First-principles data

Q: What does VASP (PBEsol with hybrid band edges) give for 10^18.8 cm⁻³ Na-doped SnSe from growth at 660 °C and anion share 1?
A: The log₁₀ of the valence-band hole concentration in cm⁻³ is 19.66, the acceptor ionization energy EA is 0.00163 eV, the base-10 logarithm of the compensating charge per cubic centimeter is 15.64 and the solute supersaturation Δμ is -0.470 eV.